First-principles data

Calculations on Ir(001) on ZrO2(−111) (baddeleyite structure) with r2SCAN+rVV10 with HSE06 band edges yield an electron barrier height of 2.20 eV.

Calculations on TiN(001) on Ni2Si(101) (Co2Si structure) with r2SCAN+rVV10 yield a work of separation of 2.05 J/m2, a work of adhesion W_ad (at most 2γ_metal) of 2.05 J/m2, a wetting angle θ of 81 ° and an interfacial separation of 1.91 Å.